First-principles data

compound & space group & method & remark & enthalpy of formation [eV/atom] \\
\hline
MgO$_2$Pd & Pmna, #53 & SevenNet-0 (machine-learned potential) & - & -1.5 \\
AuAgSn2 & Pmma & PET-OMat-S (machine-learned potential) & - & -0.1 \\
AlKO$_6$Zr$_2$ & Amm2, #38 & PBEsol & - & -2.8 \\
β-N$_4$Sn$_3$ & - & LDA & doubtful: it includes the strain energy of another functional's geometry & 0.0 \\